{"formula": "hydroxylated monoclinic HfO2(-111), with 2.3 terminal OH and 2.3 bridging OH per nm²", "case": "O atom (in H3OSi; bonded to H and Si, and to Hf of the surface) of the adsorbed product of the step O-SiH2(NHtBu)* + H2O → O-SiH2(OH)* + tBuNH2 (earlier: SiH2(NHtBu)2 binds at O-H and loses NHtBu as tBuNH2), coverage 0.76 per nm²", "xc": "HSE06 ΔSCF on r2SCAN+rVV10 geometries", "remark": "not checked against measurements; the product may have lower forms", "O 1s core-level shift with respect to O bound to 2 H atoms in gaseous H₂O [eV]": -1.99}
{"formula": "amorphous indium gallium zinc oxide with an atomic ratio of In:Ga:Zn = 5:1:6", "case": "O atom (of those within 4 Å) whose 1s level changes most at an O vacancy (charge +2)", "xc": "HSE06 ΔSCF on r2SCAN geometries", "remark": "not checked against measurements; a learned potential made the glass; without the cell's charged background, about 0.2 eV higher per unit of positive charge; some sites aren't minima in HSE06; some sites include a lasting rearrangement of the glass", "ΔEB(O 1s) relative to the O average in the defect-free film (mean of 28 sites) [eV]": 0.44, "Eb(O 1s, lowest of 28 sites) − Eb(O 1s, defect-free film mean) [eV]": -0.91, "highest O 1s core-level shift among 28 sites, relative to the mean O 1s binding energy of the defect-free film [eV]": 1.37, "relative O 1s binding energy (O mean in the defect-free film set to zero), mean across the 3 sites with 2 In + 1 Zn coordination [eV]": 0.16, "average O 1s chemical shift for oxygen bonded to 4 In (3 sites, relative to the mean oxygen binding energy in the defect-free film) [eV]": 0.44, "average O 1s chemical shift for oxygen bonded to 1 In, 1 Ga and 2 Zn (5 sites, relative to the mean oxygen binding energy in the defect-free film) [eV]": 0.69}
{"formula": "non-crystalline HfO₂ layer over a non-crystalline InGaZn₄O₇ underlayer", "case": "O atom (bonded to 2 Zn at 1.97 to 2.04 Å and 1 In at 2.05 Å; 2.8 Å from the defect's centre; 5.5 Å into the amorphous InGaZn4O7 from the interface) at an O vacancy (charge +2; 5.5 Å into the amorphous InGaZn4O7 from the interface) in a stack", "xc": "PBEsol ΔSCF on HSE06 geometries", "remark": "atoms' shifts narrowly missed their lab check; one small model of the interface; includes a wider rearrangement of the stack", "XPS binding-energy shift of O 1s from the same atom's defect-free value [eV]": 0.44, "initial-state component of the O 1s CLS vs. the same atom in the defect-free cell [eV]": 0.49, "final-state relaxation contribution to the O 1s BE shift vs. the same atom with no defect [eV]": -0.05}
{"formula": "amorphous indium gallium zinc oxide with an atomic ratio of In:Ga:Zn = 2:1:2", "case": "O atom (neighbours Zn at 1.88 Å (which has 4 O), Zn at 1.88 Å (4 O), In at 2.03 Å (5 O); 2.48 Å from the defect) at interstitial H (charge -1; as H on metal; nearest metals In at 1.8 Å, In at 2.0 Å, Zn at 2.4 Å, Zn at 2.7 Å and In at 3.2 Å)", "xc": "r2SCAN ΔSCF", "remark": "not checked against measurements; a learned potential made the glass; usually not the lowest form at this charge; without the cell's charged background, about 0.2 eV higher per unit of positive charge", "ΔEB(O 1s) with respect to the pristine-film O average [eV]": -0.75}